Computed values

LiTlCaO3 (space group P21/m); r²SCAN; formation energy per atom -1.85 eV per atom
rhombohedral Y7CoCl12 (space group R-3); r²SCAN+rVV10; formation energy per atom -2.23 eV per atom
rhombohedral Bi2NiAlO6 (space group R3); r²SCAN+U; formation energy per atom -1.72 eV per atom
La3Rh2Al4 (space group C2/m); r²SCAN; formation energy per atom -0.69 eV per atom
Ba2Sr3CaMg2Si4O16 (space group P3m1); r²SCAN; formation energy per atom -3.26 eV per atom
orthorhombic K2Pd3ThS6 (space group Fmmm); r²SCAN+rVV10; formation energy per atom -1.21 eV per atom
rhombohedral Zr3Co8Zn (space group R3m); r²SCAN; formation energy per atom -0.20 eV per atom
Ca3MoN4 (space group Pnma); r²SCAN; formation energy per atom -1.14 eV per atom
monoclinic Ba(N3)Br (space group P21/m); r²SCAN; formation energy per atom -0.94 eV per atom
rhombohedral Fe3Co4 (space group R-3m); r²SCAN; formation energy per atom -0.10 eV per atom
triclinic Ag5PtCl12 (space group P-1); r²SCAN+rVV10; formation energy per atom -0.64 eV per atom
Mg3Ru3Ge2Si (space group P-62m); r²SCAN; formation energy per atom -0.41 eV per atom